DFT results

Calculations on YSc2Si4 (yttrium scandium silicide) [Immm, #71] with DFT (r2SCAN) yield a closest Si–Si contact distance of 2.33 Å, a nearest-neighbour bond length d(Sc–Si) of 2.74 Å and a nearest-neighbour bond length d(Y–Si) of 3.00 Å.

Calculations on Sc6AgAl5 intermetallic [Cmmm, #65] with DFT (r2SCAN) yield a volume-specific absorption cross-section σ_abs/V of a small sphere in H₂O (400–700 nm) of 16 μm²/μm³ and a volume-specific absorption cross-section σ_abs/V of a small sphere in H₂O (700–1350 nm) of 3.7 μm²/μm³.